Computed values

At the transition-state theory on r2SCAN+rVV10 level, the reaction Si-CH3 + H2 → Si-H + CH4 of one molecule with one Si-CH3 bond in hydrogenated amorphous SiC with 42 atomic percent hydrogen (simulated as Si₄₀C₄₄H₆₀) (at one 1.89 Å bond picked for a low transition state, with the attacked Si bonded to 3 C and 1 Si, and the leaving C to 3 H and 1 Si at angles of 107°, 107° and 119° to the bond) (remark: not checked against measurements; the glass is a bond-switching model; other bonds change too; no tunnelling or back reaction) shows a log10 of the frequency factor in s⁻¹ at 900 °C, zero-point term included of 12.5.

At the PBE0-D3(BJ)/SMD//B3LYP-D4 level, the aqueous cleavage of the Si-O bond of Si(CH3)3-OSiH3 (a cluster model of a low-k organosilicate) by water (helped by F⁻) (3 further explicit waters, etchant at 1 mol/L, direct path with no adduct) (remark: this method missed its lab check) shows a largest free energy barrier at 25 °C measured from the reactants or any preceding minimum of 117.0 kJ mol⁻¹ and a log10 k (Eyring, per bond, k in s⁻¹, 25 °C, 1 M etchant) of -7.7.

According to r2SCAN with semicore states, a Ga atom (bonded to 4 O at 1.82 to 1.88 Å) in amorphous Ga-Zn oxide (Ga:Zn = 1:1) (defect-free, quenched sample 2) (remark: such values missed their lab check; a learned potential made the glass) has a ⁷¹Ga NMR quadrupolar coupling parameter C_Q of 15.3 MHz.

According to LAK on r2SCAN geometries, crystalline germanium (Fd-3m) with 2.0×10²⁰ cm⁻³ of antimony impurities occupying 0.463% of the lattice sites (neutral dopants on a regular lattice, r2SCAN cell of the dopant-free crystal, SOC off, L valley used for the CBM) (remark: not checked against measurements; the sampled k-points may miss some valleys) has a Fermi energy measured from the bottom of the conduction band in the dopant-free host with as many added electrons and a uniform neutralizing background of 0.194 eV.

At the PBE0-D3(BJ) level, the gas-phase reaction V(NHMe)4 → VH(NHMe)3 + HN=CH2 shows an imaginary frequency of the transition state (absolute value) of 255 cm⁻¹, a dTS(C-H), breaking bond of 2.346 angstrom, a dTS(V-N), breaking bond of 2.347 angstrom and a transition-state V-H bond length (bond being formed) of 1.687 angstrom.

At the PBEsol (partly with r2SCAN force constants) + T-matrix and Boltzmann transport level, a platinum interstitial (Ptᵢ) in diamond cubic Si in Fd3̄m (zero net charge) (remark: the same calculation in r2SCAN missed its lab check; rough, as it's largely extrapolated to long waves; from a small supercell, whose images affect the defect strongly; rough, as an atom is too loosely held to be harmonic; rough, as it relaxed to another structure than r2SCAN's; that move may be an artifact of one k-point; rough, as its distortion may be an artifact of one k-point) shows a lattice thermal conductivity κL (300 K, 1e21 defects/cm³) of 9.56 W/(m K).

At the r2SCAN+rVV10 level, the Mo(001)/Pca2_1-Hf₀.₅Zr₀.₅O₂(001)/Mo(001) junction in short circuit (8 cation planes thick, ordered alloy, bcc Mo strained to fit the film, abrupt single-domain model, polarization counted from cubic fluorite, at the interface that the polarization points away from) (remark: not checked against measurements; the electrode is strained by up to 5.6%) shows a number of contacts from film O to electrode Mo, normalized by interface area of 15.1 per nm², a shortest O(film)–Mo(electrode) distance of 2.10 angstrom, a mean contact distance between the film's oxygen and the electrode's molybdenum atoms of 2.18 angstrom, a number of contacts from film Hf to electrode Mo, normalized by interface area of 9.5 per nm², a shortest Hf(film)–Mo(electrode) distance of 2.91 angstrom and a mean contact distance between the film's hafnium and the electrode's molybdenum atoms of 3.54 angstrom.

According to r2SCAN-D4//ωB97X-D3(BJ), gaseous phenol has an adiabatic ionisation energy of 8.22 eV.

At the rev-vdW-DF2 level, surface-bound CH₃C on the mixed Al/Rh-terminated (110) plane of RhAl (slab area 1.01 × 10⁻¹⁴ cm² per cell) shows a work function at a coverage of 7.9 per nm² of 3.64 eV, a Bader net charge per adsorbed species (mean) at 7.9/nm² of -0.81 e, a work function at a coverage of 8.9 per nm² of 3.77 eV, a Bader net charge per adsorbed species (mean) at 8.9/nm² of -0.85 e, a work function at a coverage of 9.9 per nm² of 3.64 eV and a Bader net charge per adsorbed species (mean) at 9.9/nm² of -0.82 e.

At the harmonic transition-state theory on rev-vdW-DF2 level, the reaction CHCCHCHCC* → CCCHCHCC* + H* on Mo(110) (remark: this method missed its lab check on barriers) shows a log10 of the forward rate constant in s⁻¹ at 200 °C of 3.0, a log10 of the forward rate constant in s⁻¹ at 300 °C of 4.8, a log10 of the forward rate constant in s⁻¹ at 400 °C of 6.1 and a log10 kb (s⁻¹ per site, unit coverages) at 300 °C of 4.4.

According to rev-vdW-DF2, C on B's site beside an adatom of H in free-standing monolayer h-BN (remark: one charge is never the lowest in HSE06 (negative U); such values missed their lab check) has a (0/+) level relative to the valence band maximum of -1.10 eV and a charge-state transition energy E(+1/0) on the absolute vacuum scale of -7.08 eV.

At the HSE06-D3(BJ)//r2SCAN+rVV10 level, 3-hexyne adsorbed on methyl-terminated amorphous SiO₂ with residual OH (2.8 Si-CH₃ and 1.4 OH per nm²), a model of SiOCH (1.45 nm² of surface per supercell) (remark: not checked against measurements; one patch of a glass that a learned potential made; the slab may have a lower form) shows a non-dissociative adsorption energy (negative if bound) of -0.85 eV.

According to B3LYP-D4/C-PCM with no outer waters, [Ru(NH₃)₆]³⁺(aq) (octahedral coordination, spin doublet) has a Ru-NH3 coordination bond length of 2.118 angstrom.

At the ωB97X-D3(BJ) level, gaseous Fe(PF3)2 (name: bis(trifluorophosphine)iron) shows a Fe(center)–P(ligand) distance of 2.090 angstrom and a P–Fe–P valence angle of 97 deg.

At the DFT-r2SCAN level, a zinc-on-gallium substitution (ZnGa) in wurtzite GaN (lowest-energy configuration for each charge state) (remark: not checked against measurements) shows a relaxation volume (charge state -1, electron reservoir at the VBM) of 1.6 Å³, a relaxation volume ΔV_rel of the -1 charge state, Fermi energy at the conduction band edge of -4.1 Å³, a linear strain dependence of the formation energy under in-plane biaxial tension on (001), defect charge -1, Fermi level pinned at the valence band edge of -1 meV/% and a linear coefficient of E_f(ε) for uniaxial stress in the [100] direction, ε > 0 in tension, charge state -1, εF at the VBM of 0 meV/%.

At the DD-PBE0 on HSE06 geometries level, a vacancy of In in bixbyite In2O3 in Ia-3 (charge +2, spin 3/2, on the In site with 6 O at a mean 2.19 Å, about C2 symmetry, nucleus: In with 6 O at 2.13 to 2.23 Å, 2.18 Å from the atom with the most spin, mean of 2 alike) (remark: a lower, rearranged state exists; the state is in doubt; the ground state is unsure) shows a ¹¹⁵In nuclear quadrupole coupling constant of 157 MHz and a Voronoi spin population of the atom of -0.005 electrons.